Computed values

[DFT (PBEsol)] MnLaSbO6 (P312), (11-20) face, 7.7 Å slab: ionization potential = 5.75 eV
[DFT (PBEsol)] InSiTe3, two-dimensional crystal: ionization potential = 5.23 eV
[HISS+SOC] ZrCuTlSe3 (Cmcm), (110) face, 3.7 Å slab: ionization potential = 5.14 eV
[r2SCAN meta-GGA] ordered Mg0.2Cd0.4Hg0.4S (I-4m2), (100) face, 8.3 Å slab: ionization potential = 6.10 eV
[r2SCAN+D3(BJ)] H3OBr (R3m), sheet, 2 layers (remark: doubtful): ionization potential = 7.94 eV
[DFT (PBEsol)] Bi2Te2Se (P2_1/m), (010) face, 10.8 Å slab (remark: doubtful: the cell's symmetry or starting geometry may have kept it from a lower structure): ionization potential = 5.09 eV
[DFT-LDA] ScRbTe2 (R-3m), (11-20) face, 6.4 Å slab: ionization potential = 4.12 eV
[HISS] BSe (R3m), two-dimensional crystal, 1 ML: ionization potential = 6.43 eV
[mTASK] BiLuO2 (R-3m), (11-20) face, 3.4 Å slab: ionization potential = 3.52 eV
[DFT-LDA] Ti2WSiC4 (P3m1), (11-20) face, 6.5 Å slab: ionization potential = 4.02 eV
[HSE06 hybrid DFT] Ag2SrTe2 (C2/c), (001) face, 6.8 Å slab: ionization potential = 5.03 eV
[DFT (PBEsol)] RbClF (I4/mmm), (001) surface, 9.2 Å film: ionization potential = 5.91 eV
[r2SCAN meta-GGA] ordered GaP0.5Sb0.5 (P3m1), (11-20) face, 6.1 Å slab: ionization potential = 5.29 eV
[TASK] ordered In0.5Ga0.5S (P2_1/m), (100) face, 12.7 Å slab: ionization potential = 5.41 eV
[DFT (PBEsol)] HgTl2Br4 (C2/m), (001) face, 7.7 Å slab: ionization potential = 5.66 eV
[MGGAC] Sc2Se3 (P21/m), (100) surface, 13.0 Å film: ionization potential = 7.11 eV